First-principles data

## rhombohedral FeBi2PbO6 (space group R3), ordering with R3 symmetry, 42% of pairs unlike
PBEsol+DMFT results
theoretical energy band gap: 0.00 eV

## MgZnLa2Al2 (space group Immm)
hybrid DFT (HSE06) results
volume: 25.4 Å3/atom

## tetragonal HfTiAg (space group P4/mmm)
MACE-MPA-0 (machine-learned potential) results
remark: without LO-TO splitting
top zone-centre optical mode: 239 cm-1

## rhombohedral Cd2Zn5Te7 (space group R3m), (0001) plane strained biaxially by -0.5%
DFT (r2SCAN) results
strain energy Es: 0.491 meV/atom
avg. in-plane stress (+ = tension): -0.458 GPa

## hexagonal Rb2AgCuTe2 (space group P-6m2), constrained to the K2AgCuTe2 lattice
DFT (r2SCAN) results
me*: 0.13 m_e

## Cu2SnTe3 (space group Cm), Imm2 order
PET-OMat-S (machine-learned potential) results
volume: 29.4 Å3/atom

## cubic NaAg3HfTe4 (space group P-43m), +2.4% strain applied along the [001] axis
PBEsol0 results
theoretical direct band gap: 3.531 eV

## tetragonal NbAl2Co (space group I4/mmm), ferromagnetic (110) planes stacked antiferromagnetically
rMS-RPBEl results
remark: doubtful: it includes the strain energy of another functional's geometry
energy difference ΔE relative to the calculation started from ferromagnetic (FM) order: -135.1 meV per Co atom